Formula, Space group, Case, Functional, Formation energy [eV per atom], experiment
BaSiS3, Pnma, -, r²SCAN+rVV10, -1.53, -
Pb2NiMnO6, R3, -, r²SCAN+U, -1.33, -
Ba2O, Ibam, -, HSE06, -1.77, -
TlPb4CuTe5, I-4, -, r²SCAN, -0.39, -
Ta3Ni4P4, Pm, -, r²SCAN, -0.77, -
CaAuZn, Pnma, -, BEEF-vdW, -0.62, -
Na3CaW4O7N5, P1, -, r²SCAN+rVV10, -1.74, -
Os2Be7Si2B, R3m, -, r²SCAN, -0.26, -
SnGeF4, P21, -, rev-vdW-DF2, -2.26, -
MgNi2Be2, I4/mmm, -, r²SCAN, -0.12, -
LuAlTeO6, P312, -, r²SCAN+rVV10, -2.64, -
NaZnInCl4, Pnma, -, r²SCAN+rVV10, -1.48, -
TiO2, Cmmm, -, r²SCAN, -3.22, TiO2 (tetragonal (γ)): formation enthalpy = -944 kJ/mol (298 K)
Na8OF3, R-3m, -, r²SCAN+rVV10, -1.75, -
Bi2Te3, R-3m, -, PBE+D3, -0.23, "formation enthalpy = -18.7 kcal/mol (rhombohedral, 298 K)"
NaB3O5, I-42d, -, r²SCAN, -2.54, Na2B6O10 (phase not stated): formation enthalpy = -4580.6 kJ/mol
MgCuAs, F-43m, -, r²SCAN, -0.40, -
BiBr2F, Cmcm, -, optB86b-vdW, -1.27, -
ThNbGe, P4/nmm, -, r²SCAN, -0.60, -
Ti2TcPd, Fm-3m, -, GGA-PBE, -0.54, -
ScAg2, I4/mmm, -, r²SCAN, -0.29, -
CsGaCr2O8, C2/m, -, r²SCAN, -1.98, -
BiNbO4, I41/a, -, HSE06, -2.11, -
LiNbO3-type PbNiO3, -, -, r²SCAN+U, -1.15, -
Cu3Ge, Pnma, non-spin-polarized, r²SCAN, 0.06, -
Nb2BeBP, P-6m2, -, r²SCAN, -0.87, -
Zr3Ru, P4/mmm, -, GGA-PBE, -0.30, -
HfGeTe, P4/nmm, -, rev-vdW-DF2, -0.69, -
AgZn2InTe4, I-4, -, r²SCAN+rVV10, -0.42, -
SnNbO3, R3m, -, r²SCAN, -2.05, -
Li5Zn2P3, P3m1, -, r²SCAN, -0.69, -
Cd(SCN)2, P21/c, -, r²SCAN, 0.07, "Cd(SCN)2 (phase not stated): formation enthalpy = 12.43 kcal/mol, or 0.077 eV/atom (298 K)"